DFT results

With LAK on r²SCAN geometries, we obtain for a Ga atom (bonded to 4 O; 3.33 Å from the defect) at interstitial H (charge +1; as a hydroxyl; nearest metals Zn at 2.4 Å, Zn at 2.5 Å, In at 2.6 Å, In at 2.8 Å and Ga at 3.3 Å) in amorphous InGaZnO4 (cooled at 3 K/ps) (remark: such values missed their lab check; a learned potential made the glass) a quadrupole coupling C_Q of ⁷¹Ga of 22.0 MHz.
Calculations on a Ga atom (bonded to 4 O; 3.45 Å from the defect) at interstitial H (charge -1; as a hydroxyl; nearest metals In at 2.6 Å, In at 2.6 Å, In at 2.8 Å, Zn at 3.1 Å and In at 3.2 Å) in amorphous InGaZnO_x (In/Ga/Zn molar ratio 2/2/1) with LAK on r²SCAN geometries (remark: such values missed their lab check; a learned potential made the glass; metals trap two of the electrons, and in HSE06 such forms are almost never as stable as charge +1; includes a lasting rearrangement of the glass) yield a quadrupole coupling C_Q of ⁷¹Ga of -13.3 MHz.
With r²SCAN, we obtain for a Ga atom (bonded to 4 O; 2.41 Å from the defect) at interstitial H (charge -1; as a hydroxyl; nearest metals Ga at 2.4 Å, Ga at 2.5 Å, Zn at 2.6 Å, Zn at 2.7 Å and In at 2.8 Å) in amorphous InGaZnO_x (In/Ga/Zn molar ratio 1/3/2) (remark: such values missed their lab check; a learned potential made the glass; metals trap two of the electrons, and in HSE06 such forms are almost never as stable as charge +1) a quadrupole coupling C_Q of ⁷¹Ga of -5.5 MHz and a field-gradient asymmetry η of 0.20.
With LAK on r²SCAN geometries, we obtain for a Ga atom (bonded to 4 O at 1.81 to 1.88 Å) (the lower in coupling of 2 such) in amorphous oxide of In and Ga in the atomic ratio 2:1 (no defects, quench #2) (remark: such values missed their lab check; a learned potential made the glass) a quadrupole coupling C_Q of ⁷¹Ga of 14.0 MHz.